{"formula": "C10H10Br2N2O3", "sg": "P-1, triclinic", "xc": "r²SCAN+rVV10", "N 2p PDOS per atom integrated over occupied states": 3.5, "occupied N 2p band center relative to the valence band maximum [eV]": -5.66, "Br 4p PDOS per atom integrated over occupied states": 5.0, "occupied Br 4p band center relative to the valence band maximum [eV]": -3.07}
{"formula": "CuRuF5", "sg": "Imm2, orthorhombic", "case": "Mössbauer hyperfine parameters of 99Ru", "xc": "DFT-r2SCAN", "δ(Ru) relative to metallic Ru [mm/s]": -0.63, "Ru Mössbauer quadrupole coupling constant e²qQ [mm/s]": -0.87, "electric field gradient V_zz at Ru [×10²¹ V/m²]": -11.3, "EFG asymmetry parameter η at the Ru site": 0.54}
{"formula": "Zr3NiPd2Zn3", "sg": "P-62m, hexagonal", "xc": "DFT-r2SCAN", "E_form [eV atom⁻¹]": -0.5}
{"formula": "ordered Ba0.5Sr0.5S", "sg": "R-3m, rhombohedral", "xc": "r²SCAN+rVV10", "basal-plane hole effective mass [m0]": 0.93, "hole eff. mass (c direction) [m0]": 1.0}
{"formula": "Mg3Ni4P4", "sg": "Immm", "xc": "DFT-r2SCAN", "ε″ (interband, 3 eV)": 10, "ε″ (interband, 5 eV)": 8.7}
{"formula": "RbK2Sn2Cl7", "sg": "Imm2, orthorhombic", "xc": "r²SCAN+rVV10", "hole effective mass along the a axis [m0]": 0.31, "hole eff. mass (c direction) [m0]": 1.4}
{"formula": "La2SnTe", "sg": "R-3m", "xc": "r²SCAN+rVV10", "average La Bader charge [e]": 1.53, "average Sn Bader charge [e]": -1.74, "average Te Bader charge [e]": -1.33}
{"formula": "Li2PdPtH6", "sg": "R-3, rhombohedral", "xc": "DFT-r2SCAN", "Bader volume averaged over Li sites [Å³]": 3.9, "Bader volume averaged over Pd sites [Å³]": 20.3, "Bader volume averaged over Pt sites [Å³]": 22.7, "Bader volume averaged over H sites [Å³]": 5.8}
{"formula": "Fe6CoPd", "sg": "R-3m", "xc": "DFT-r2SCAN", "Bader volume averaged over Fe sites [Å³]": 11.4, "Bader volume averaged over Co sites [Å³]": 12.2, "Bader volume averaged over Pd sites [Å³]": 16.6}
{"formula": "InNpO4", "sg": "Cmmm, orthorhombic", "xc": "DFT-r2SCAN", "energy above hull (E_hull) [meV per atom]": 37, "cohesive energy per atom [eV atom⁻¹]": 5.69, "density [g cm⁻³]": 8.38, "DFT+SOC formation energy [eV atom⁻¹]": -2.695}
{"formula": "KLiNp2Te4", "sg": "Cmcm, orthorhombic", "xc": "r²SCAN+rVV10", "mean atomic volume [Å³ per atom]": 34}
{"formula": "Rb5TlF6", "sg": "C2/m, monoclinic", "xc": "DFT-r2SCAN", "average Rb Bader charge [e]": 0.88, "average Tl Bader charge [e]": 0.82, "average F Bader charge [e]": -0.87}